At the HISS level, ordered Ba0.5Sr0.5Zn2InGa (space group Amm2) (same cell size and shape as BaSrMg4In2Ga2) shows a calculated band-gap energy of 0.00 eV.

According to hybrid DFT (HSE06), vacancy-ordered double perovskite Rb2PtCl6 has a calculated minimum direct energy gap of 3.464 eV.

At the hybrid DFT (HSE06) level, In4Al2NSb2As3 (space group Pm) shows a ΔE_f of -0.16 eV atom⁻¹.

At the DFT (r2SCAN) level, LaCuO3 (space group R-3c) (+2.4% uniaxial strain along [11-20], other dimensions held) (remark: without LO-TO splitting) shows a highest Γ-point phonon frequency of 564 cm-1.

According to DFT (PBEsol), scandium gold copper germanide (Sc2AuCuGe2) (space group P3m1) has a ΔE_f of -0.74 eV atom⁻¹.

According to DFT-LDA, PdGaSn (space group F-43m) (on the lattice of PdAlSn) has a density of states within about 0.2 eV of the Fermi energy of 0.338 states/eV per atom and an avg. Fermi velocity v_F of 10.70 10⁵ m/s.

According to DFT (r2SCAN), MgZn5S4Te2 (space group Cm) (same cell size and shape as CdZn5S4Te2) (remark: without LO-TO splitting) has a highest Γ-point phonon frequency of 336 cm-1.

At the hybrid DFT (HSE06) level, stannite Cu2HgSiTe4 (space group I-42m) (+1.6% uniaxial deformation along [100]) shows a calculated minimum direct energy gap of 0.771 eV.

At the DFT (r2SCAN) level, LaYSiSe (space group R3m) (on the lattice of LaYGeSe) (remark: doubtful) shows a phonon-limited basal-plane resistivity at 300 K of 58.67 uOhm cm, a phonon contribution to the c-axis resistivity at 300 K of 73.84 uOhm cm, an electron-phonon coupling strength λ of 0.126 and an electron MFP at 300 K of 15.47 nm.

According to PET-OMAD-S (machine-learned potential), NbVMo2 intermetallic (space group P4/mmm) (remark: without LO-TO splitting) has a highest Γ-point phonon frequency of 279 cm-1.

According to WC, nickel silicide (Ni3Si) (space group Pm-3m) (shear strain of +6.75% between the [110] and [001] directions) has a calculated band-gap energy of 0.00 eV. Experiment gives unstrained Ni3Si (Pm-3m) a band gap of 0 eV (metallic, no gap).

At the DFT-LDA level, lithium rubidium sulfide (LiRbS) (space group P42/mmc) (remark: doubtful: it includes the strain energy of another functional's geometry) shows a ΔE_f of -0.92 eV atom⁻¹.

According to hybrid DFT (HSE06), PtCu5 (space group P4/mmm) has a calculated band-gap energy of 0.00 eV.

At the AM05 level, calcium rhodium gallium germanide (CaRh3GaGe) (space group P-6m2) shows a calculated band-gap energy of 0.00 eV.

At the hybrid DFT (HSE06) level, In3GaSb2 (space group P-3m1) shows a ΔE_f of 0.03 eV atom⁻¹.

At the DFT (PBEsol) level, calcium lead fluoride (CaPbF6) (space group Fm-3m) (remark: without LO-TO splitting) shows a highest Γ-point phonon frequency of 560 cm-1.

At the DFT (PBEsol) level, Li2MgGeS2Se2 (space group C2) (remark: doubtful) shows a harmonic mean of the directional hole effective masses of 0.720 mₑ.

At the HSE03 level, Sn2GePb5 (space group Cmm2) shows a density of states within about 0.2 eV of the Fermi energy of 0.163 states/eV per atom.

At the DFT-LDA level, Hf2TiSe3Te3 (space group P3m1) (+3% uniaxial strain along [11-20]) shows a density of states within about 0.2 eV of the Fermi energy of 0.289 states/eV per atom.

According to WC, NbCu2 intermetallic (space group P6/mmm) (remark: without LO-TO splitting) has a highest Γ-point phonon frequency of 259 cm-1.

According to DD-RSH-CAM, Li2AgSbS4 (space group I-42m) (same cell size and shape as Li2AgAsS4) has a calculated band-gap energy of 3.22 eV.

According to DFT (PBEsol), Cs2RbK3At6 (space group Cm) has a V/N of 51.4 Å3/atom.

According to hybrid DFT (HSE06), Nb2Mn intermetallic (space group I4/mcm) has a magnetization M of 0.55 μ_B/atom.

At the PET-OMAD-S (machine-learned potential) level, ordered SrMg0.5Zn0.5 (space group P4mm) shows a VRH shear modulus G of 12.93 GPa, an isotropic Young's modulus in the Voigt–Reuss–Hill (VRH) scheme of 32.02 GPa, a stiffness matrix element C11 of 38.74 GPa, a stiffness matrix element C12 of 7.40 GPa, a stiffness matrix element C13 of 14.61 GPa and a stiffness matrix element C33 of 33.18 GPa.

According to PET-MAD-S 1.6 (machine-learned potential), CdAsP (space group C2) has a V/N of 24.0 Å3/atom.

At the PET-MAD-S 1.6 (machine-learned potential) level, Ge7C3 (space group Imm2) (remark: without LO-TO splitting) shows a highest Γ-point phonon frequency of 633 cm-1.

According to rVV10, Ga2IClBr4 (space group P1) has a CBM effective mass of 0.87 mₑ.

According to r2SCAN+D3(BJ)-ATM, Zr2Cu3Ga intermetallic (space group R-3m) has a magnetization M of 0.41 μ_B/atom.

According to PBE0-1/3, Mg3S2Se (space group Immm) has a calculated band-gap energy of 4.51 eV.

According to DFT (PBEsol), SnPbSi2O8 (space group C2/m) has a V/N of 10.4 Å3/atom.

At the DFT (r2SCAN) level, yttrium zirconium indium oxide (Y2ZrInO) (space group P4/mmm) shows a density of states within about 0.2 eV of the Fermi energy of 0.608 states/eV per atom, a polarization-averaged intraband plasma energy of 3.264 eV, a basal-plane Drude plasma energy ħω_p of 3.392 eV, a bare c-axis plasma frequency ω_p,c of 2.993 eV, a directionally averaged resistivity–mean free path product of 21.35 10⁻¹⁶ Ω m² and a basal-plane ρλ of 20.13 10⁻¹⁶ Ω m².

According to r2SCAN+D3(BJ), LiScAlBiO6 (space group R3) has a V/N of 10.8 Å3/atom.